DFT results

When Zn4S2SeTe (Pm) is calculated with PET-OMat-S (machine-learned potential), the formation energy from the elements is -0.7 eV atom⁻¹. When trigonal SrCaNI (P-3m1) is calculated with HSE06 hybrid DFT (remark: doubtful: it includes the strain energy of another functional's geometry), the formation energy from the elements is -1.2 eV atom⁻¹. We ran r2SCAN meta-GGA on tetragonal EuNiZnAl2 (I4mm) and found that its formation energy from the elements is -0.4 eV atom⁻¹. When rhombohedral In2Al3P2Sb3 (R3m) is calculated with AM05, the formation energy from the elements is -0.1 eV atom⁻¹. When Sc2CS (I-42d) is calculated with OFR2, the formation energy from the elements is -1.1 eV atom⁻¹. We ran DFT (PBEsol) on In4AlPN4 (Imm2) and found that its formation energy from the elements is -0.2 eV atom⁻¹. When orthorhombic GaAl2P3 (Pmn2_1) is calculated with revTPSS (remark: doubtful: it includes the strain energy of another functional's geometry), the formation energy from the elements is -0.5 eV atom⁻¹. We ran HSE06 hybrid DFT on monoclinic HfZrMo2N4 (P2/m) (remark: doubtful: it includes the strain energy of another functional's geometry) and found that its formation energy from the elements is -0.9 eV atom⁻¹. We ran SCAN+rVV10 on tetragonal WMo2Pt (P4_2/mmc) (remark: doubtful: it includes the strain energy of another functional's geometry) and found that its formation energy from the elements is -0.1 eV atom⁻¹. When W3Nb (Pm-3n) is calculated with MS-B86bl, the formation energy from the elements is 0.2 eV atom⁻¹. We ran DFT (PBEsol) on hexagonal BaCdCO3F2 (P6_3/m) and found that its formation energy from the elements is -2.3 eV atom⁻¹. When rhombohedral HgGeF6 (R-3) is calculated with PBEsol+D3, the formation energy from the elements is -2.2 eV atom⁻¹. We ran r2SCAN meta-GGA on rhombohedral YNiAuZn (R3m) and found that its formation energy from the elements is -0.5 eV atom⁻¹. When orthorhombic TiCuAl (Immm) is calculated with HSE06 hybrid DFT (remark: doubtful: it includes the strain energy of another functional's geometry), the formation energy from the elements is -0.3 eV atom⁻¹. We ran vdW-DF2 on tetragonal ZnSc3Ru2 (P4/mmm) and found that its formation energy from the elements is -0.6 eV atom⁻¹. We ran r2SCAN meta-GGA on cubic VCo2Zn (Fm-3m) and found that its formation energy from the elements is -0.1 eV atom⁻¹. We ran WC on monoclinic ScGe2SbTe5 (Cm) (remark: doubtful: it includes the strain energy of another functional's geometry) and found that its formation energy from the elements is -0.4 eV atom⁻¹. We ran DFT-LDA on rhombohedral In4PAs2Sb (R3m) and found that its formation energy from the elements is -0.1 eV atom⁻¹. When rhombohedral CsTlPb2Cl6 (R3) is calculated with HSE06 hybrid DFT, the formation energy from the elements is -1.4 eV atom⁻¹. We ran DFT (PBEsol) on ScHf3O2S2 (P3m1) and found that its formation energy from the elements is -2.0 eV atom⁻¹. When orthorhombic HfTaNb2C4 (Cmmm) is calculated with SevenNet-l3i5 (machine-learned potential), the formation energy from the elements is -0.7 eV atom⁻¹. We ran HSE06 hybrid DFT on hexagonal BaAuSn (P6_3/mmc) and found that its formation energy from the elements is -0.7 eV atom⁻¹. We ran r2SCAN+rVV10 on HfZr2Pt3Zn3 (Amm2) (remark: doubtful: it includes the strain energy of another functional's geometry) and found that its formation energy from the elements is -0.9 eV atom⁻¹. We ran r2SCAN+D3(BJ)-ATM on CdGa4As4Te (R3m) and found that its formation energy from the elements is -0.4 eV atom⁻¹.